DFT results

GGA-PBEsol run on Ga2AlN2P (Imm2), neutral vacancy on the Al sublattice (VAl), 30-atom simulation cell, with respect to the elemental phases finished: defect formation energy = 3.44 eV
HSE run on ScNbCo4 (F-43m), Co-site Zn (ZnCo), site fraction 1/16 finished: energy of substitution = -0.57 eV
sX-LDA run on HfNH (F-43m), (110) face, thickness t = 8.7 Å finished: theoretical electronic band gap = 2.05 eV
TASK run on La2PdIn2 (C2/m), (010) face, thickness t = 4.0 Å finished: near-Fermi-level density of states (DOS, window half-width ≈ 0.2 eV) = 0.721 states/eV per atom
HSE run on NaAg3ZrSe3S (R3m) finished: G_VRH = 11.90 GPa, aggregate Young's modulus Y (VRH) = 31.43 GPa, mixing energy relative to NaAg3ZrSe4 and NaAg3ZrS4 in the P-43m structure = -1.057 meV/atom, ν_VRH = 0.320, polycrystalline P-wave velocity = 3.095 km s⁻¹, polycrystalline transverse sound velocity = 1.591 km s⁻¹
HSEsol run on BaIr (R-3m), (11-20) face, thickness t = 6.5 Å finished: workfunction = 2.29 eV
GGA-PBEsol run on Al2PAs (P3m1), neutral As interstitial, 64-atom cell (remark: doubtful) finished: total spin magnetic moment of the cell = 0.104 μ_B, highest spin moment of any atom = 0.015 μ_B
r²SCAN run on Rh3Ni7 (C2/m), (110) surface, 13.8 Å film finished: near-Fermi-level density of states (DOS, window half-width ≈ 0.2 eV) = 1.033 states/eV per atom, spin polarization around the Fermi energy = -67.46 %, highest spin moment of any atom = 1.123 μ_B